At the PBE0-D3(BJ) on r2SCAN+rVV10 geometries level, the reaction Si-O + HBr → Si-Br + H-O of one molecule with one Si-O bond in glassy SiO2 (site selected for a low-lying product state, Si–O distance 1.62 Å, first shell of 4 O for the attacked Si and 2 Si for the leaving O, Si–O–Si = 143°) (remark: a learned potential made the glass) shows a computed gamma-point energy gap of the simulation cell before exposure to the molecule of 8.24 eV, a computed reactant-state energy gap of the cell at the Gamma point (molecule alongside) of 6.99 eV, a computed supercell bandgap at the Γ point in the transition state of 6.00 eV and a computed zone-center band gap of the reacted supercell of 7.30 eV.
At the r2SCAN ΔSCF level, an O atom (neighbours Ga at 1.81 Å (which has 4 O), Zn at 1.95 Å (5 O), In at 2.16 Å (5 O); 3.08 Å from the defect) at an O vacancy holding one H (charge +1; as H on metal; the missing O was bonded to 2 In, 1 Ga and 1 Zn; nearest metals Ga at 1.8 Å, In at 2.2 Å, In at 2.6 Å, Zn at 3.6 Å and Zn at 3.7 Å) in InGaZnO4 in a low-density amorphous state at 5.53 g/cm³ (remark: not checked against measurements; a learned potential made the glass; includes a lasting rearrangement of the glass; without the cell's charged background, about 0.2 eV higher per unit of positive charge) shows an O 1s binding energy relative to the average for oxygen in the defect-free film of -0.64 eV.